Calculated properties

We ran r2SCAN+rVV10 on SiOCl2 (P-1) and found that its atomic volume is 22.3 Å^3/atom. We ran r2SCAN on ScMg2Cu (No. 63) and found that its atomic volume is 19.6 Å^3/atom. When MnFeCo2P4 (No. 26) is calculated with r2SCAN, the maximum local moment m_max is 1.75 Bohr magnetons, the magnetization is 0.17 T, the magnitude of the spin polarisation P at the Fermi energy is 48 % and the lowest energy among non-FM spin configurations, referenced to FM is 29 meV per magnetic atom. When WMoCl4 (No. 8) is calculated with r2SCAN+U+rVV10, the net spin moment is 0.00 μB per atom. We ran r2SCAN+U on manganese(II) hexafluorotitanate (No. 225) and found that its maximum local moment m_max is 4.26 Bohr magnetons, its magnetization is 0.00 T and its lowest energy among non-FM spin configurations, referenced to FM is -2 meV per magnetic atom. When Sr4NiTaO8 (Cmcm) is calculated with r2SCAN+U (remark: the magnetic order is undecided), the maximum local moment m_max is 1.10 Bohr magnetons, the magnetization is 0.06 T and the lowest energy among non-FM spin configurations, referenced to FM is 0.0 meV per magnetic atom. When InAlSe2 (No. 140) is calculated with r2SCAN+rVV10, the atomic volume is 25.1 Å^3/atom. When arsenic(III) fluoride (No. 160) is calculated with r2SCAN+D4, the enthalpy of formation is -2.28 eV per atom. When Ra3N2(CN2)2 (No. 12) is calculated with r2SCAN, the calculated band gap is 0.79 eV. When LiNdO2 (No. 63) is calculated with r2SCAN, the theoretical density is 5.71 g cm⁻³. We ran r2SCAN on Li2MgGe5 (No. 122) and found that its calculated band gap is 0.51 eV. We ran HSE06 on NaTlF4 (No. 65) and found that its enthalpy of formation is -2.23 eV per atom. When BaLuRu4Ge4 (P4/mmm) (element: Lu) is calculated with PBEsol, harmonic, the lowest non-acoustic phonon frequency at Γ using the PBEsol functional (negative values denote imaginary modes) is 61 cm⁻¹, the PBEsol maximum zone-center phonon frequency without the nonanalytic term is 298 cm⁻¹, the minimum phonon wavenumber over wave vectors that double the unit cell (DFT-PBEsol, negative when imaginary) is 35 cm⁻¹, the largest imaginary phonon frequency from PBEsol (shown as negative, 0 if none) is 0 cm⁻¹, the maximum phonon frequency (PBEsol) is 298 cm⁻¹ and the PBEsol mean phonon frequency ⟨ω⟩ is 169 cm⁻¹. When FeNbSe3 (No. 11) is calculated with r2SCAN+rVV10, the enthalpy of formation is -0.73 eV per atom. We ran a learned potential, quasi-harmonic to first order, on a structure that the potential relaxed and DFT didn't on La2SmNb3O12 (No. 141) and found that its axial thermal expansivity (1/c)(dc/dT) at 300 K from an ML potential is 8.8 10⁻⁶/K. When PtSnBr6 (No. 146) is calculated with r2SCAN+rVV10, the enthalpy of formation is -0.51 eV per atom. When Li4CuAlSe4 (No. 121) is calculated with HSE06, the net spin moment is 0.00 μB per atom. We ran PBE on Na3BiO3 (No. 2) and found that its theoretical density is 4.36 g cm⁻³ and its cohesive energy per atom is 3.53 eV per atom. When Rb3PbCr2O4 (No. 1) is calculated with r2SCAN+rVV10 (remark: the magnetic order is undecided), the maximum local moment m_max is 2.39 Bohr magnetons, the magnetization is 0.08 T, the magnitude of the spin polarisation P at the Fermi energy is 92 % and the lowest energy among non-FM spin configurations, referenced to FM is -12 meV per magnetic atom. When RbAg2F7 (No. 15) is calculated with r2SCAN, the atomic volume is 16.5 Å^3/atom. We ran r2SCAN on Li2CaH4 (No. 63) and found that its enthalpy of formation is -0.49 eV per atom. We ran constrained RPA (on r2SCAN's bands without spin) on CuZnO2 (No. 131) and found that its ion-to-ion electron-transfer cost over the orbitals' spread due to hopping is 2.45, its U/W for the frontier d manifold in the constrained random-phase approximation is 2.45 and its U_cRPA (frontier d bands) is 3.1 eV. We ran r2SCAN on Ba2AgTaO6 (Fm-3m) and found that its atomic volume is 14.2 Å^3/atom. When YAlB2O6 (No. 15) is calculated with r2SCAN, the net spin moment is 0.00 μB per atom.